Simulation summary

Within r²SCAN, a free-standing 0.61 nm thick (111) film of CoSi2 [Fm-3m] (6 atomic layers, both faces Si-terminated and cut 0.77 Å above the next Co layer, with 8.2 F atoms/nm² adsorbed in an ordered layer on the top face, 300 K, current along [10-1]) (remark: not checked against measurements) is found to have a Sharvin conductance per width G_Sh/W at a Fermi-level offset of +0.2 eV of 3.90 G₀/nm.
A Ga atom (neighbours O at 1.86, 1.86 and 1.87 Å; H at 1.56 Å; nearest metal Ga at 2.96 Å; 1.56 Å from the defect) at an O vacancy holding one H (charge +1; as H on metal; the missing O was bonded to 3 Ga; nearest metals Ga at 1.9 Å, Ga at 2.2 Å, Ga at 2.2 Å, Ga at 3.2 Å and Ga at 3.4 Å) in amorphous Ga2O3 was studied in r²SCAN ΔSCF (remark: not checked against measurements; a learned potential made the glass; without the cell's charged background, about 0.2 eV higher per unit of positive charge), where its Ga 2p core-level shift (CLS) from the mean Ga binding energy in the pristine film equals 0.10 eV.
Within RPBE, In diffusion along the Cu(111)/Ti-terminated TiN(111) coincidence interface (4:3 supercell match, relative rotation 30°, with the strain (-2.4% and -2.4%) applied to TiN) (remark: the same calculation in r2SCAN missed its lab check; an idealized interface) is found to have a relative energy of substitutional In, referenced to the most stable In state there of 0.00 eV and an excess energy of the In_Cu–V_Cu defect complex over the most favorable In state there of 0.48 eV.
Within r²SCAN, He trapped at a vacancy of Au in AuAl2 [Fm-3m] (He next to 8 Al and 5 Au) (remark: rough, from a coarse k-mesh) is found to have an Ω_rel of -5.3 Å3.
anatase TiO2 with 1 Gd for Ti and 1 F for O in 16 formula units (lowest arrangement found, stress-free, space group P1, the ideal anatase cell's axes a ≤ b, single domain at 0 K and fixed strain) was studied in LDA (remark: the same calculation in r2SCAN+rVV10 missed its lab check; a very soft mode makes the permittivity uncertain along one axis; functionals give different space groups; the cell is polar, so this may be a frozen ferroelectric's response), where its directionally averaged static relative permittivity ε_r equals 61.7, its static ε_r (E ∥ a) equals 43.6, its static dielectric tensor component ε_bb equals 115 and its total (ionic + electronic) dielectric constant in the c direction equals 26.3.
Hf on La's site next to Sr on La's site in hexagonal La2O3 [P-3m1] (charge -2, on the O site with 4 La at 2.37 to 2.45 Å) was studied in r²SCAN (remark: such values missed their lab check, which had only other elements), where its La 3d binding energy shift relative to defect-free bulk in the initial-state approximation (single atom 5.1 Å from the defect centre) equals -0.39 eV and its La 3d binding energy shift relative to defect-free bulk in the initial-state approximation (single atom 5.4 Å from the defect centre) equals -0.38 eV.
An ordered monolayer of the thiol C11H25NS (R-SH → RS* + H*, R = 11-aminoundecyl, H* on a surface anion) on bare rutile SnO2(110) was studied in optB88-vdW on rev-vdW-DF2 geometries (remark: this kind of calculation missed its lab check; sensitive to the slab's thickness), where its energetically most favorable coverage on a per-molecule basis (out of 2.33, 3.11 and 4.66) equals 2.33 molecules/nm².
A F–Mg defect pair (F_O–Mg_Al) in θ-Al2O3 [C2/m, no. 12] (charge -1, spin 1/2, on the O site with 3 Al at a mean 1.83 Å and the Al site with 6 O at a mean 1.93 Å, about C1 symmetry, nucleus: Mg with 5 O at 1.97 to 2.16 Å and 1 F at 2.14 Å, part of the defect, 3.23 Å from the atom with the most spin) was studied in PBEsol on HSE06 geometries (remark: this charge is never the stable one; the isotropic part lacks core polarization), where its ²⁵Mg isotropic hyperfine coupling constant equals -4.95 MHz and its b(²⁵Mg) = (A∥ − a)/2 equals -0.36 MHz.
A Zn atom (bonded to 4 O and 1 H; to 4 O without the defect; 2.03 Å from the defect) at two interstitial H from a split H2 (charge 0; as one H on metal and a hydroxyl; the metals nearest to either H are Zn at 1.7 Å, Zn at 2.0 Å, In at 2.5 Å, In at 2.6 Å and In at 2.6 Å) in amorphous In-Ga-Zn oxide (In:Ga:Zn = 5:1:3) was studied in r²SCAN (remark: not checked against measurements; a learned potential made the glass; with the core hole its sign may differ), where its Zn 1s binding energy shift in the initial-state approximation, relative to the Zn mean in the pristine film equals 0.01 eV and its ΔE_B(Zn 1s, initial state) with respect to the same site in the defect-free cell equals 0.06 eV.
A C–vacancy defect pair (C_Si–V_Si) in 3C-SiC (3C polytype, charge -1, Cs symmetry, local vibrational mode: the highest of 3, mostly of atoms other than the defect's C, in a phonon gap) was studied in RPBE at r²SCAN's lattice (remark: its lab check passed, but had no case like this), where its harmonic frequency equals 708 cm^-1.
the gas-phase oxygen transfer Ru(CH3)Cp(CO) + N2O → RuO(CH3)Cp(CO) + N2 was studied in PBE0-D3(BJ)//ωB97X-D3(BJ) (remark: the same calculation in ωB97M-V missed its lab check on transition metals' reaction enthalpies), where its Δ_rH(298 K) equals -126.5 kJ/mol.
Within transition-state theory on HSE06-D3(BJ)//r²SCAN+rVV10, the reaction SiH2I2(g) → SiH2I* + I* (dissociative adsorption; SiH2I goes to the Si rest atom and I to the Si adatom) at an adatom and the nearest rest atom (bare Si and bare Si) on clean Si(111)-2×2 with adatoms (1.54 nm² cell) (remark: r2SCAN+rVV10 missed its lab check on barriers) is found to have a log₁₀ of the first-order rate constant for reaction from the adsorbed state, in s⁻¹, at 800 °C of 10.7 and a log₁₀ of the first-order rate constant for reaction from the adsorbed state, in s⁻¹, at 1000 °C of 10.9.